At the DD-PBE0 on HSE06 geometries level, La on Hf's site in HfO2 (Pca21) (charge +1, spin 1, about C1 symmetry, nucleus: O with 2 Hf at 2.02 to 2.13 Å, 1 O at 2.29 Å and 1 La at 2.49 Å, 2.29 Å from the atom with the most spin) (remark: a lower, rearranged state exists; the defect's images may have set the spin's place; the electron may be partly the host's own) shows an isotropic hyperfine interaction with the oxygen-17 nucleus of -21.6 MHz, a ¹⁷O anisotropic hfi parameter (A∥ − a)/2 of -30.1 MHz, a nuclear quadrupole coupling constant of ¹⁷O of -6.03 MHz and a site spin magnetisation (Voronoi-cell integration) of 0.372 electrons.